{"formula": "chlorine interstitial defect in amorphous In-Ga-Zn oxide of metal composition In:Ga:Zn = 5:1:3", "case": "averaged across sites", "xc": "HSE", "remark": "a learned potential made the glass; not checked against measurements; a lower hop is often missed; one hop doesn't show how mobile it is", "minimum Cl jump barrier, charge state -1 [eV]": 1.62}
{"formula": "an O vacancy in amorphous In-Sn oxide (In:Sn = 5:1)", "case": "mean over 4 sites with 3 In + 1 Sn around the O site", "xc": "HSE", "remark": "a learned potential made the glass; not checked against measurements", "lowest single-step vacancy migration energy, charge state +2 [eV]": 0.56}
{"formula": "an O vacancy in amorphous In-Si oxide (In:Si = 5:1)", "case": "mean over sites", "xc": "HSE", "remark": "a learned potential made the glass; not checked against measurements", "lowest single-step vacancy migration energy, charge state +2 [eV]": 0.71}
{"formula": "intact O2 molecule in the interstitial space of amorphous In–Ga–Zn oxide (In/Ga/Zn = 1/1/2)", "case": "sites beside voids, averaged", "xc": "DD-PBE0", "remark": "a learned potential made the glass; not checked against measurements; it may sooner change its charge at most sites; a lower hop is often missed; one hop doesn't show how mobile it is; the sites that gave a value needn't be typical", "smallest site-to-site hopping barrier of O2 (one hop, charge 0) [eV]": 1.82}
{"formula": "H at an interstitial site in amorphous In-Ge oxide (In:Ge = 5:1 at. ratio)", "case": "mean over 3 sites with 2 In around the hydroxyl's O", "xc": "HSE", "remark": "a learned potential made the glass; not checked against measurements", "lowest single-hop barrier for proton transfer to another O, charge +1 [eV]": 0.44}
{"formula": "interstitial H in amorphous In-Sn-Zn oxide (In:Sn:Zn = 3:1:2)", "case": "mean over 3 sites with 1 In + 1 Sn around the site", "xc": "HSE", "remark": "a learned potential made the glass; not checked against measurements; in r2SCAN it would probably ionise first at some sites; a larger cell would probably lower r2SCAN's barrier at some sites", "lowest barrier for a single H hop between metal atoms, charge state -1 [eV]": 0.52}
{"formula": "an O vacancy in amorphous In-Sn-Zn oxide (In:Sn:Zn = 1:1:1)", "case": "mean over 3 sites with 2 Sn + 1 Zn around the O site", "xc": "HSE", "remark": "a learned potential made the glass; not checked against measurements", "lowest single-step vacancy migration energy, charge state +2 [eV]": 0.80}
{"formula": "O at an interstitial site in low-density amorphous InGaZnO4, ρ = 4.75 g cm⁻³", "case": "averaged across sites", "xc": "HISS", "remark": "a learned potential made the glass; not checked against measurements; a lower hop is often missed", "lowest single-hop barrier (charge -2, the spare oxide ion moves on) [eV]": 0.77}
{"formula": "H at an interstitial site in amorphous In-Al oxide (In:Al = 2:1 at. ratio)", "case": "averaged across sites", "xc": "DD-PBE0", "remark": "a learned potential made the glass; not checked against measurements; in r2SCAN it would probably ionise first at some sites", "lowest barrier for a single H hop between metal atoms, charge state -1 [eV]": 0.85}
{"formula": "Cl_i in amorphous In2O3", "case": "averaged across sites", "xc": "DD-PBE0", "remark": "a learned potential made the glass; not checked against measurements; a lower hop is often missed; one hop doesn't show how mobile it is", "minimum Cl jump barrier, charge state -1 [eV]": 1.76}
{"formula": "chlorine interstitial defect in amorphous In-Ga-Zn oxide of metal composition In:Ga:Zn = 1:2:1", "case": "averaged across sites", "xc": "HISS", "remark": "a learned potential made the glass; not checked against measurements; a lower hop is often missed; one hop doesn't show how mobile it is", "minimum Cl jump barrier, charge state -1 [eV]": 1.37}
{"formula": "fluorine interstitial defect in amorphous In-Ga-Zn oxide of metal composition In:Ga:Zn = 1:3:2", "case": "averaged across sites", "xc": "r²SCAN", "remark": "a learned potential made the glass; not checked against measurements; a lower hop is often missed; one hop doesn't show how mobile it is", "minimum F jump barrier, charge state -1 [eV]": 1.08}
{"formula": "H at an interstitial site in amorphous In-Hf oxide (In:Hf = 5:1 at. ratio)", "case": "arithmetic mean of 3 sites, each with 2 In and 1 Hf adjacent to the hydroxyl group's O atom", "xc": "HSE", "remark": "a learned potential made the glass; not checked against measurements", "lowest single-hop barrier for proton transfer to another O, charge +1 [eV]": 0.96}
{"formula": "oxygen interstitial defect in amorphous In-Ga-Zn oxide of metal composition In:Ga:Zn = 4:2:3", "case": "averaged across sites", "xc": "HISS", "remark": "a learned potential made the glass; not checked against measurements; it may sooner change its charge at most sites; a lower hop is often missed", "lowest single-hop barrier (charge 0, the O-O bond passes to another pair of O) [eV]": 1.70}
{"formula": "missing oxygen atom in amorphous In-W-Zn oxide with In, W and Zn in the atomic ratio 3:1:2", "case": "averaged across sites", "xc": "r²SCAN", "remark": "a learned potential made the glass; not checked against measurements", "lowest single-step vacancy migration energy, charge state +2 [eV]": 0.62}
{"formula": "F_O in amorphous In-Ga-Zn-O (In:Ga:Zn = 2:1:1)", "case": "averaged across sites", "xc": "HISS", "remark": "a learned potential made the glass; not checked against measurements; a lower hop is often missed; one hop doesn't show how mobile it is", "minimum F jump barrier, charge state +1 [eV]": 2.04}
{"formula": "oxygen vacancy in amorphous In–Ga–O (In:Ga = 1:1)", "case": "mean over 6 sampled sites, local environment of O: 2 In + 1 Ga", "xc": "HSE", "remark": "a learned potential made the glass; not checked against measurements", "lowest single-step vacancy migration energy, charge state +2 [eV]": 0.67}
{"formula": "missing oxygen atom in amorphous In-Ga-Sn oxide with In, Ga and Sn in the atomic ratio 4:1:1", "case": "mean over 4 sampled sites, local environment of O: 3 In + 1 Ga", "xc": "HSE", "remark": "a learned potential made the glass; not checked against measurements", "lowest single-step vacancy migration energy, charge state +2 [eV]": 0.54}
{"formula": "an O vacancy in amorphous Sn-Zn oxide (Sn:Zn = 2:1)", "case": "mean over sites", "xc": "r²SCAN", "remark": "a learned potential made the glass; not checked against measurements", "lowest single-step vacancy migration energy, charge state +2 [eV]": 0.63}
{"formula": "hydrogen interstitial defect in amorphous Al-Sn-Zn oxide of metal composition Al:Sn:Zn = 1:2:4", "case": "site-averaged (4 sites) with 1 Sn + 1 Zn in the surrounding shell", "xc": "HSE", "remark": "a learned potential made the glass; not checked against measurements; in r2SCAN it would probably ionise first at some sites", "lowest barrier for a single H hop between metal atoms, charge state -1 [eV]": 0.54}
{"formula": "O at an interstitial site in amorphous Ga-Zn oxide (Ga:Zn = 2:1 at. ratio)", "case": "averaged across sites", "xc": "HISS", "remark": "a learned potential made the glass; not checked against measurements; it may sooner change its charge at most sites; a lower hop is often missed", "lowest single-hop barrier (charge 0, the O-O bond passes to another pair of O) [eV]": 1.68}
{"formula": "hydrogen interstitial defect in amorphous In-Al-Zn oxide of metal composition In:Al:Zn = 3:1:2", "case": "site-averaged (6 sites), 2 In around each site", "xc": "HSE", "remark": "a learned potential made the glass; not checked against measurements; in r2SCAN it would probably ionise first at some sites", "lowest barrier for a single H hop between metal atoms, charge state -1 [eV]": 0.80}